compound  case  method  remark  lower principal misfit strain in the electrode fitted to the film (+ tensile, − compressive) [%]  major principal strain imposed on the electrode to fit the film (positive in tension) [%]
metal-ferroelectric-metal stack of (001)-oriented P4mm PbZr0.5Ti0.5O3 and Cr(001) electrodes at zero bias  17 cation planes thick, ending in (Zr,Ti)O2, ordered alloy, bcc Cr strained to fit the film, abrupt single-domain model  r2SCAN+rVV10  not checked against measurements  0.0  0.0